SnHfSiO6 (P2) was studied in MACE-MPA-0 (machine-learned potential) (remark: doubtful: the cell and its end members may not have kept one structure), where its mixing enthalpy with respect to C222 SnSi2O6 and C222 SnHf2O6 equals 12.56 meV atom⁻¹.